DFT results

Formula  Symmetry  Functional  Interband ε2 (3 eV)  Interband ε2 (5 eV)
tetragonal Y2NiGa8  P4/mmm  DFT-r2SCAN  16  6.6